We ran Boltzmann equation in r2SCAN on Ti2TaO2N3 (space group Cmcm) (temperature: 300) and found that its mean lattice thermal conductivity at 300 K by the Boltzmann equation in r2SCAN is 10.18 W/(m K), its lattice thermal conductivity in its worst direction at 300 K by the Boltzmann equation in r2SCAN is 8.49 W/(m K), its ratio of the best direction's lattice thermal conductivity to the worst's at 300 K by the Boltzmann equation in r2SCAN is 1.33, its mean width of the phonons, as a share of their frequency, at 300 K by the Boltzmann equation in r2SCAN is 2.54 % and its share of the lattice thermal conductivity that is tunnelling between modes at 300 K by the Boltzmann equation in r2SCAN is 5.34 %.